Simulation summary

NbW3S2Se6 [#8] / PBE+D3(BJ) / energy of formation: -0.72 eV/atom
ReSSe [P63mc] / PBE+D3(BJ) / energy of formation: -0.25 eV/atom